Q: What does TASK on r2SCAN geometries give for heavily doped AlSb (F-43m) with 1.56% substitution of Al by Zn ([Zn] = 2.7×10²⁰ cm⁻³) (periodic impurity array (q = 0), undoped r2SCAN+rVV10 latt. params., w/o SOC) (remark: the same calculation in HSE06 missed its lab check)?
A: The calculated Δ(E_C − E_V) of the pristine host with the same density p of jellium-compensated holes is 0.010 eV, the hole effective mass from the plasma frequency (undoped host in jellium, same p) is 0.395 m0 and the bare plasma energy of the undoped host with the same number of holes in jellium is 0.967 eV.

Task: estimate the TASK on r2SCAN geometries result for SiGe (F-43m) with Be on 1.56% of the Ge sites (3.7×10²⁰ cm⁻³) (ordered alloy, periodic array of neutral dopants, at the undoped r2SCAN lattice, no spin-orbit coupling) (remark: the same calculation in HSE06 missed its lab check).
Answer: calculated Δ(E_C − E_V) of the pristine host with the same density p of jellium-compensated holes 0.018 eV, hole effective mass from the plasma frequency (undoped host in jellium, same p) 0.294 m0 and bare plasma energy of the undoped host with the same number of holes in jellium 1.85 eV

Q: What does LAK on r2SCAN+rVV10 geometries give for γ-InSe (R3m) with Br on 2% of the Se sites (3.4×10²⁰ cm⁻³) (bulk layered crystal, periodic array of neutral dopants, site beside 3 In (in its layer's upper half, along z), at the undoped r2SCAN+rVV10 lattice, site symmetry 3m, no spin-orbit coupling) (remark: the same calculation in HSE06 missed its lab check; another form is close in energy, and other methods may prefer it)?
A: The calculated E_g(charged) − E_g(neutral) for the undoped host with as many extra electrons in jellium is 0.000 eV.

Task: estimate the LAK on r2SCAN geometries result for AlAs (F-43m) at 6.25% Se occupancy of the As site (1.4×10²¹ Se atoms per cm³) (non-SOC calculation, ordered array of neutral impurities, host at its undoped r2SCAN lattice constants) (remark: the same calculation in HSE06 missed its lab check).
Answer: calculated E_g(charged) − E_g(neutral) for the undoped host with as many extra electrons in jellium -0.010 eV, m*_e,opt of the undoped host at matched carrier density with jellium compensation 0.461 m0 and unscreened Drude plasma energy with the dopants replaced by jellium at the same free-electron density 2.02 eV

Task: estimate the HSE06 on r2SCAN geometries result for 3C-SiC (F-43m) containing 1.5×10²¹ cm⁻³ of substitutional O_C (3.12% of the C sublattice) (periodically repeated neutral impurity with 3m point symmetry, at the pure host's r2SCAN lattice constants, SOC not included) (remark: this method missed its lab check; another form is close in energy, and other methods may prefer it).
Answer: calculated E_g(charged) − E_g(neutral) for the undoped host with as many extra electrons in jellium -0.103 eV, m*_e,opt of the undoped host at matched carrier density with jellium compensation 0.393 m0 and unscreened Drude plasma energy with the dopants replaced by jellium at the same free-electron density 3.25 eV

Task: estimate the HSE06 on r2SCAN geometries result for GaP (F-43m) with Te on 3.12% of the P sites (7.7×10²⁰ cm⁻³) (periodic array of neutral dopants, at the undoped r2SCAN lattice, no spin-orbit coupling) (remark: this method missed its lab check).
Answer: calculated E_g(charged) − E_g(neutral) for the undoped host with as many extra electrons in jellium -0.030 eV

Q: What does TASK on r2SCAN geometries give for α-Ga2O3 (R-3c) with 1.56 % of the Ga atoms substituted by Hf, i.e. 6.5×10²⁰ Hf per cm³ (non-SOC calculation, ordered array of neutral impurities, host at its undoped r2SCAN lattice constants) (remark: the same calculation in HSE06 missed its lab check)?
A: The calculated E_g(charged) − E_g(neutral) for the undoped host with as many extra electrons in jellium is -0.018 eV, the m*_e,opt of the undoped host at matched carrier density with jellium compensation is 0.387 m0 and the unscreened Drude plasma energy with the dopants replaced by jellium at the same free-electron density is 1.52 eV.

Q: What does TASK on r2SCAN geometries give for ZnSe (F-43m) at 6.25% N occupancy of the Se site (1.4×10²¹ N atoms per cm³) (non-SOC calculation, ordered array of neutral impurities, host at its undoped r2SCAN lattice constants) (remark: the same calculation in HSE06 missed its lab check)?
A: The calculated Δ(E_C − E_V) of the pristine host with the same density p of jellium-compensated holes is 0.046 eV, the blue shift of the absorption edge of the undoped host at the same hole concentration in jellium is 0.470 eV, the hole effective mass from the plasma frequency (undoped host in jellium, same p) is 0.723 m0 and the bare plasma energy of the undoped host with the same number of holes in jellium is 1.62 eV.

Q: What does HSE06 on r2SCAN+rVV10 geometries give for Si-doped γ-InSe (space group R3m), 3.12% Si on the In sublattice, 5.3×10²⁰ cm⁻³ (bulk, neutral dopants in a periodic supercell, site with 3 Se and 1 In neighbors above the layer midplane (along z), pristine r2SCAN+rVV10 lattice constants, 3m site symmetry, SOC neglected) (remark: this method missed its lab check; another form is close in energy, and other methods may prefer it)?
A: The calculated E_g(charged) − E_g(neutral) for the undoped host with as many extra electrons in jellium is -0.030 eV.

Q: What does LAK on r2SCAN geometries give for Br-doped InGaZnO4 (R3m, 6.25% of O sites substituted, 3.1×10²¹ cm⁻³) (Ga and Zn in separate layers, periodic neutral dopants, site beside 1 Ga and 3 Zn, undoped r2SCAN lattice, site symmetry 3m, no SOC) (remark: the same calculation in HSE06 missed its lab check; the structure may be peculiar to so small a cell)?
A: The calculated E_g(charged) − E_g(neutral) for the undoped host with as many extra electrons in jellium is 0.034 eV, the blue shift of the absorption edge of the undoped host at the same electron concentration in jellium is 2.003 eV, the m*_e,opt of the undoped host at matched carrier density with jellium compensation is 0.644 m0 and the unscreened Drude plasma energy with the dopants replaced by jellium at the same free-electron density is 2.56 eV.

Q: What does TASK on r2SCAN geometries give for heavily doped InAs (F-43m) with 3.12% substitution of In by Mn ([Mn] = 5.6×10²⁰ cm⁻³) (periodic impurity array (q = 0), undoped r2SCAN+rVV10 latt. params., w/o SOC) (remark: the same calculation in HSE06 missed its lab check)?
A: The calculated Δ(E_C − E_V) of the pristine host with the same density p of jellium-compensated holes is 0.012 eV, the blue shift of the absorption edge of the undoped host at the same hole concentration in jellium is 0.376 eV, the hole effective mass from the plasma frequency (undoped host in jellium, same p) is 0.462 m0 and the bare plasma energy of the undoped host with the same number of holes in jellium is 1.29 eV.

Task: estimate the LAK on r2SCAN geometries result for AlP (F-43m) at 6.25% Se occupancy of the P site (1.5×10²¹ Se atoms per cm³) (non-SOC calculation, ordered array of neutral impurities, host at its undoped r2SCAN lattice constants) (remark: the same calculation in HSE06 missed its lab check).
Answer: calculated E_g(charged) − E_g(neutral) for the undoped host with as many extra electrons in jellium -0.013 eV, m*_e,opt of the undoped host at matched carrier density with jellium compensation 0.483 m0 and unscreened Drude plasma energy with the dopants replaced by jellium at the same free-electron density 2.08 eV

Q: What does LAK on r2SCAN geometries give for InSb (F-43m) with Ge on 3.12% of the Sb sites (4.5×10²⁰ cm⁻³) (periodic array of neutral dopants, at the undoped r2SCAN+rVV10 lattice, no spin-orbit coupling) (remark: the same calculation in HSE06 missed its lab check)?
A: The calculated Δ(E_C − E_V) of the pristine host with the same density p of jellium-compensated holes is -0.002 eV, the blue shift of the absorption edge of the undoped host at the same hole concentration in jellium is 0.397 eV, the hole effective mass from the plasma frequency (undoped host in jellium, same p) is 0.381 m0 and the bare plasma energy of the undoped host with the same number of holes in jellium is 1.28 eV.

Q: What does LAK on r2SCAN geometries give for SiGe (F-43m) with Zn on 3.12% of the Ge sites (7.3×10²⁰ cm⁻³) (ordered alloy, periodic array of neutral dopants, at the undoped r2SCAN lattice, no spin-orbit coupling) (remark: the same calculation in HSE06 missed its lab check)?
A: The calculated Δ(E_C − E_V) of the pristine host with the same density p of jellium-compensated holes is 0.030 eV, the hole effective mass from the plasma frequency (undoped host in jellium, same p) is 0.365 m0 and the bare plasma energy of the undoped host with the same number of holes in jellium is 2.35 eV.

Q: What does r2SCAN on r2SCAN+rVV10 geometries give for γ-InSe:As (R3m) with 6.25% of Se replaced by As (1.1 × 10^21 cm^-3) (bulk layered crystal, periodic neutral dopants, site beside 3 In (lower half of its layer, along z), undoped r2SCAN+rVV10 lattice, site symmetry 3m, no SOC) (remark: the same calculation in HSE06 missed its lab check; another form is close in energy, and other methods may prefer it)?
A: The calculated Δ(E_C − E_V) of the pristine host with the same density p of jellium-compensated holes is 0.034 eV, the blue shift of the absorption edge of the undoped host at the same hole concentration in jellium is 0.919 eV, the hole effective mass from the plasma frequency (undoped host in jellium, same p) is 0.675 m0 and the bare plasma energy of the undoped host with the same number of holes in jellium is 1.47 eV.

Task: estimate the TASK on r2SCAN geometries result for GaAlAs2 (P-4m2) with Zn on 3.12% of the Ga sites (3.4×10²⁰ cm⁻³) (ordered alloy, periodic array of neutral dopants, at the undoped r2SCAN lattice, no spin-orbit coupling) (remark: the same calculation in HSE06 missed its lab check).
Answer: calculated Δ(E_C − E_V) of the pristine host with the same density p of jellium-compensated holes 0.007 eV, hole effective mass from the plasma frequency (undoped host in jellium, same p) 0.465 m0 and bare plasma energy of the undoped host with the same number of holes in jellium 1.01 eV